Calculated properties

platinum gallium sulfide PtGaS (P2$_{1}$, monoclinic) / r2SCAN / electron effective mass along a direction 11° from [10$\bar{1}$]: 0.48 m0 / electron effective mass along the b axis: 0.57 m0 / electron effective mass along a direction 12° from [101]: 1.9 m0
sodium silver strontium bromide Na$_{2}$AgSrBr$_{5}$ (Cmc2$_{1}$, orthorhombic) / r²SCAN+rVV10 / enthalpy of formation: -1.63 eV per atom
Ca$_{3}$RuGa$_{3}$ intermetallic (C2/m, monoclinic) / r2SCAN / worst-axis resistivity scaling figure of merit ρ$_{0}$ × λ: 88.8 ×10⁻¹⁶ Ω m²
B1 C1 Ni1 Y1 (P4/nmm, tetragonal) / r2SCAN / imaginary part of the interband dielectric function at 0.5 eV: 7.5 / imaginary part of the interband dielectric function at 0.75 eV: 18 / imaginary part of the interband dielectric function at 1 eV: 20 / imaginary part of the interband dielectric function at 1.25 eV: 23 / imaginary part of the interband dielectric function at 1.5 eV: 21 / imaginary part of the interband dielectric function at 2 eV: 18
CrPt$_{8}$Ga$_{2}$ intermetallic (C2/m, monoclinic) / r2SCAN / n(Cr 3d) per atom summed over filled states: 4.9 / occupied Cr 3d band center relative to the Fermi level: -1.95 eV / n(Pt 5d) per atom summed over filled states: 9.0 / occupied Pt 5d band center relative to the Fermi level: -3.43 eV / n(Ga 4s) per atom summed over filled states: 1.1 / occupied Ga 4s band center relative to the Fermi level: -7.83 eV
zircon-type lanthanum phosphate / r²SCAN shifted to the HSE06 gap / direct absorption onset at α = 1 μm⁻¹: 7.40 eV / calculated offset of the absorption onset above the band gap: 0.10 eV / direct absorption onset at α = 10 μm⁻¹: 7.55 eV / α$_{dir}$(589 nm): 0.00 per μm / limiting efficiency of a 0.5-micrometre-thick solar cell based on the direct absorption spectrum: 0.0 %
silver zinc manganese oxide Ag$_{2}$ZnMnO$_{4}$ (P2/m, monoclinic) / r²SCAN+U / hole effective mass along b: 0.55 m0 / valence-band hole effective mass at an angle of 7° to c: 1.5 m0 / valence-band hole effective mass at an angle of 7° to the reciprocal axis a*: 11 m0
rubidium cadmium scandium sulfide RbCdScS$_{3}$ (P2$_{1}$/m, monoclinic) / r²SCAN+rVV10 / n(Rb 4p) per atom summed over filled states: 6.0 / Rb 4p-band center vs. VBM (occupied states): -10.19 eV / n(Cd 4d) per atom summed over filled states: 10 / Cd 4d-band center vs. VBM (occupied states): -7.97 eV / n(Sc 3d) per atom summed over filled states: 1.6 / n(S 3p) per atom summed over filled states: 5.0
Ga1 Ge1 P1 Sr2 (P2$_{1}$/m, monoclinic) / r²SCAN + spin-orbit coupling / r²SCAN bandgap including SOC: 0.14 eV
cobalt platinum selenide Co$_{2}$PtSe$_{6}$ (C2/m, monoclinic) / r²SCAN+rVV10 / Co–Se nearest-neighbor distance: 2.34 angstrom / Pt–Se nearest-neighbor distance: 2.48 angstrom
rubidium potassium sodium fluoride RbKNaF$_{4}$ (Cmc2$_{1}$, orthorhombic) / r2SCAN / enthalpy of formation: -2.48 eV per atom
C17H15ClN2O5 (P-1) / r²SCAN+rVV10 / conduction-band effective mass 9° off the ac-plane normal: 42 m0
Fe$_{3}$Zn intermetallic (P2/m, monoclinic) / r2SCAN / volume: 12.1 Å^3/atom
radium iridium sulfide RaIr$_{4}$S$_{8}$ (C2/m, monoclinic) / r²SCAN shifted to the HSE06 gap / calculated offset of the absorption onset above the band gap: 0.16 eV / direct absorption onset at α = 10 μm⁻¹: 2.36 eV / α$_{dir}$(589 nm): 7.3 per μm / limiting efficiency of a 0.5-micrometre-thick solar cell based on the direct absorption spectrum: 25.8 %
As1 I3 Pb6 Sb2 (C2/m, monoclinic) / r²SCAN+rVV10 / N_5p(E$_{F}$) of I in states/(eV·I atom): 0.00
Y2Pd2Cu (Immm) / r2SCAN (remark: metallic, and in good metals electrons carry most of the heat) / K/G: 4.41 / longitudinal acoustic velocity: 4.19 km/s / transverse acoustic velocity: 1.75 km/s / mean sound speed: 1.98 km/s / Debye temperature (Θ$_{D}$): 217 K / amorphous limit of the lattice thermal conductivity: 0.58 W/(m K)